Calculated properties

cubic Mg3CdSe4 (magnesium cadmium selenide) (P-43m, #215), gap: HSE06, wavelength: 589, thickness: 500 by r2SCAN+rVV10 with independent particles and HSE06's gap -> spread of the absorption onset energy E_onset between polarisations 0.00 eV, optical absorption coefficient α at 589 nm 0.00 per μm, theoretical maximum solar cell efficiency for a film 500 nm thick 3.9 %, high-frequency dielectric constant ε∞ in the independent-particle approximation 4.73, Abbe number 13.8
Al5As3Se3 (Pmm2), gap: HSE06, wavelength: 589, thickness: 500 by r2SCAN+rVV10 with independent particles and HSE06's gap -> spread of the absorption onset energy E_onset between polarisations 0.39 eV, optical absorption coefficient α at 589 nm 0.01 per μm, theoretical maximum solar cell efficiency for a film 500 nm thick 3.6 %, high-frequency dielectric constant ε∞ in the independent-particle approximation 6.67
monoclinic Sr2Hf3O8 (strontium hafnium oxide) (C2/m, #12), gap: HSE06, wavelength: 589, thickness: 500 by r2SCAN with independent particles and HSE06's gap -> spread of the absorption onset energy E_onset between polarisations 0.07 eV, optical absorption coefficient α at 589 nm 0.00 per μm, theoretical maximum solar cell efficiency for a film 500 nm thick 0.0 %, high-frequency dielectric constant ε∞ in the independent-particle approximation 3.47, Abbe number 46.7
galena (lead sulphide), gap: HSE06, wavelength: 248, thickness: 500 by r2SCAN with independent particles and HSE06's gap -> spread of the absorption onset energy E_onset between polarisations 0.00 eV, optical absorption coefficient α at 248 nm 143.98 per μm, theoretical maximum solar cell efficiency for a film 500 nm thick 25.0 %, high-frequency dielectric constant ε∞ in the independent-particle approximation 13.25 [experiment: electronic permittivity 17.2 (cubic)]
tetragonal rutile stannic oxide, gap: G0W0, wavelength: 589, thickness: 500 by r2SCAN with independent particles and G0W0's gap -> spread of the absorption onset energy E_onset between polarisations 0.65 eV, optical absorption coefficient α at 589 nm 0.00 per μm, theoretical maximum solar cell efficiency for a film 500 nm thick 0.0 %, high-frequency dielectric constant ε∞ in the independent-particle approximation 3.63, Abbe number 38.0 [experiment: electronic permittivity 4 (rutile, directional average)]
wolframite-type MnMoO4 (P2/c) by r2SCAN+U with independent particles and r2SCAN+U's gap -> spread of the absorption onset energy E_onset between polarisations 0.15 eV, high-frequency dielectric constant ε∞ in the independent-particle approximation 6.94, optical absorption coefficient α at 589 nm 8.59 per μm, theoretical maximum solar cell efficiency for a film 30 nm thick 12.96 %
monoclinic AsSb3Te6 (P21/m, #11) by r2SCAN+D4 with independent particles and HSE06's gap -> spread of the absorption onset energy E_onset between polarisations 0.17 eV, theoretical maximum solar cell efficiency for a film 500 nm thick 6.5 %, high-frequency dielectric constant ε∞ in the independent-particle approximation 24.62, optical absorption coefficient α at 589 nm 59.12 per μm
Rb2SbF5 (Cmcm), gap: HSE06, wavelength: 589, thickness: 500 by r2SCAN with independent particles and HSE06's gap -> spread of the absorption onset energy E_onset between polarisations 0.12 eV, optical absorption coefficient α at 589 nm 0.00 per μm, theoretical maximum solar cell efficiency for a film 500 nm thick 0.0 %, high-frequency dielectric constant ε∞ in the independent-particle approximation 2.33, Abbe number 43.5
monoclinic Sb3Te6Y (P21/m, #11) by r2SCAN+D4 with independent particles and HSE06's gap -> spread of the absorption onset energy E_onset between polarisations 0.14 eV, theoretical maximum solar cell efficiency for a film 500 nm thick 19.4 %, high-frequency dielectric constant ε∞ in the independent-particle approximation 18.01, optical absorption coefficient α at 589 nm 40.07 per μm
monoclinic ferrous titanate (Cc, #9) by r2SCAN+U with independent particles and r2SCAN+U's gap -> spread of the absorption onset energy E_onset between polarisations 0.04 eV, high-frequency dielectric constant ε∞ in the independent-particle approximation 6.03, optical absorption coefficient α at 589 nm 10.72 per μm, theoretical maximum solar cell efficiency for a film 30 nm thick 9.4 %
In4Se3 (Pnnm) by r2SCAN with independent particles and HSE06's gap -> spread of the absorption onset energy E_onset between polarisations 0.78 eV, high-frequency dielectric constant ε∞ in the independent-particle approximation 12.32, theoretical maximum solar cell efficiency for a film 500 nm thick 17.3 %, optical absorption coefficient α at 589 nm 21.90 per μm
tetragonal Ba3Sc2F12 (barium scandium fluoride) (P4/mbm, #127), gap: HSE06, wavelength: 589, thickness: 500 by r2SCAN with independent particles and HSE06's gap -> spread of the absorption onset energy E_onset between polarisations 0.04 eV, optical absorption coefficient α at 589 nm 0.00 per μm, theoretical maximum solar cell efficiency for a film 500 nm thick 0.0 %, high-frequency dielectric constant ε∞ in the independent-particle approximation 2.39, Abbe number 90.9